DFT results

crystal & space group & method & remark & bulk elastic modulus [GPa] \\
\hline
SrRhNi intermetallic & Imma, no. 74 & DFT (PBEsol) & - & 108 \\
Rb3AuI4 & Cmmm & PET-OMat-S (machine-learned potential) & doubtful: it relaxed to a cell whose proportions differ from the given one's by over 8% & 5 \\
Ti2WAl & P4/mmm & DFT-LDA & - & 162 \\
In3NbO4 & Imm2 & DFT (PBEsol) & - & 26 \\
CaWSe₄ (calcium tungsten selenide) & I4₁/a, no. 88 & DFT (PBEsol) & - & 37 \\
InGeSb₂ & R-3m, no. 166 & DFT (PBEsol) & - & 62 \\
AgCuMgSiSe₄ & I-4, no. 82 & DFT (PBEsol) & - & 62 \\
Ba₂SnPbO₆ (barium tin lead oxide) & C2/m, no. 12 & r2SCAN meta-GGA & - & 135 \\
Y₄As₃N & Pm-3m, no. 221 & vdW-DF2 & - & 77 \\
K2AuBr2Cl2 & Cmmm & optB88-vdW & - & 16 \\
RuAuZn₂ intermetallic & Fm-3m, no. 225 & HSE06 hybrid DFT & - & 170 \\
Mg₂Al₂Se₃Te₂ & P-3m1, no. 164 & PET-OMAD-S+D3(BJ) (machine-learned potential) & - & 41 \\